First-principles data

| Compound | Case | Functional | Remark | Mean nearest-neighbor distance of P [Å] | Displacement of P from the lattice site [Å] | Mean nearest-neighbor distance of the replaced atom in the undoped host [Å] |
|---|---|---|---|---|---|---|
| 3C-SiC:P (F-43m, [P] = 1.8×10²¹ cm⁻³, 3.7% of Si sites) | periodic doping, neutral charge state, lattice vectors held at pristine r2SCAN values, -43m symmetry at the dopant | r²SCAN | not checked against measurements | 1.831 | 0.00 | 1.887 |